Computed values

- RaAs2O6 (P-31m): r2SCAN theoretical minimum direct band gap 4.345 eV
- HgZnSeTe (P1), neutral Zn vacancy (next to 2 Se and 2 Te), 32-atom cell, from the pure elements: HSE06 (remark: doubtful: it includes the strain energy of another functional's geometry) defect formation enthalpy ΔH_f 3.43 eV
- WPd4 (R-3m), (10-11) surface, 9.5 Å film: HSE06 (remark: doubtful: it includes the strain energy of another functional's geometry) E_surf 1.87 J m-2
- TaWS4 (Pmmn), Nb at the Ta position (Nb_Ta), substituted fraction x = 1/4: vdW-DF-C09 substitution energy E_sub -0.08 eV
- Y2Pd2Ga3 (C2/m), neutral Ga vacancy (V_Ga) (6-fold site), 28-atom host supercell: HSE06 D(E) averaged from about 0.4 eV below to about 0.4 eV above E_F 0.459 states/eV per atom
- VPdNi4 (F-43m), Au at the Pd position (Au_Pd), substituted fraction x = 1/4: r2SCAN D(E) averaged from about 0.4 eV below to about 0.4 eV above E_F 0.948 states/eV per atom
- YNiZnSi2 (I-4m2): mTASK D(E) averaged from about 0.4 eV below to about 0.4 eV above E_F 0.212 states/eV per atom
- BaScTe3 (C2/m): r2SCAN (remark: doubtful: it relaxed to a cell whose proportions differ from the given one's by over 8%) E_form -1.47 eV per atom